DFT results

[RPBE//rev-vdW-DF2] Rh(CH3C(O)CHC(CH2)O)(acac) adsorbed on Rh(211), acac: acetylacetonate (remark: the same calculation in rev-vdW-DF2 missed its lab check): formation energy relative to Rh(s), CH4(g), H2O(g) and H2(g) = 12.90 eV